First-principles data

* GaN, Sc-on-Ga substitution adjacent to a B-on-Ga substitution (Sc_{Ga}–B_{Ga}), charge +1, Cs symmetry, local vibrational mode: the 6th highest of 8, in a phonon gap: r2SCAN mode kinetic energy fraction on the defect B 0.26, KE(N)/KE(mode) for N at 1.53 Å from defect B (higher ratio of 2 such atoms) 0.21, fractional contribution to the mode's kinetic energy from the smaller contributor of 2 nitrogen atoms 1.53 Å from the defect's boron 0.21, normalized kinetic energy distribution (KED) weight in the mode for a neighboring N atom 1.49 Å away from the defect's B 0.10, kinetic energy fraction of the mode localized on a Sc atom near the defect 0.06, angle between the c axis and the displacement of the defect B atom 87 degrees